First-principles data

optB86b-vdW predicts that As incorporated on the S sublattice in SiSSe in C2/m (As doping level: 10%) has a net spin magnetisation per cell of 1 μ_B and a maximum spin magnetic moment on a single atom of 0.333 μ_B.

PET-OMat-S (machine-learned potential) gives CoNi3Cu4 in Fmm2 a G_VRH of 60.95 GPa, an aggregate Young's modulus Y (VRH) of 163.5 GPa, a maximum zone-centre phonon frequency ω_max of the modelled cell of 276.5 cm-1, a NiCu–CoCu mixing energy (Pmma endmembers as reference) of 19.03 meV per atom, a VRH Poisson's ratio of 0.341 and an isotropic aggregate VP of 5.305 km s⁻¹.

HSE06+D3(BJ) predicts that I incorporated on the S sublattice (site 5 of 10) in Ta2NbMo2S10 in P1 (1 of 20 replaced) has an energy of substitution of 0.39 eV.

r2SCAN+D3(BJ)-ATM predicts that a sheet of TaSn2SSe5 in Cm (2 layers) has a DOS within ~0.2 eV of EF of 0.180 states/eV per atom.

HISS predicts that marcasite-type osmium ditelluride (100) (21.1 Å slab) has a calculated band gap of 0.00 eV.

r2SCAN+SOC predicts that a neutral Ca-on-La antisite in BaCaLa in P4/nmm (pure-element reservoirs, 24-atom supercell) has a formation energy E_f of 0.19 eV.

HISS predicts that Y4N3 in R-3m has a calculated band gap of 0.00 eV.

DFT-r2SCAN gives Al incorporated on the B sublattice (6-fold site) in IrB3 in P63/mmc (1 of 54 replaced) a lattice constant a of 2.953 angstrom, a c-axis length of 9.195 angstrom, an average distance from the impurity site to the 6 nearest atoms of 2.082 angstrom and an atomic volume change ΔΩ/Ω0 of 1.775 %.

PET-MAD-S 1.6 (machine-learned potential) predicts that a neutral C vacancy in Zr4InC2Se in P-6m2 (32-atom cell, from the pure elements) has a formation energy E_f of 3.24 eV.

r2SCAN+rVV10 gives Zr5Rh2Pt in Fmmm a DOS within ~0.4 eV of EF of 1.044 states/eV per atom.

HISS gives Sc3Rh2Al (110) in P4/mmm (9.1 Å slab) a calculated band gap of 0.00 eV.

DFT-r2SCAN predicts that a neutral Pd-on-Ti antisite (site 2 of 3) in Ti5Pd3 in P4/mmm (32-atom simulation cell, Ti-rich chemical potentials) has a formation energy E_f of 1.49 eV.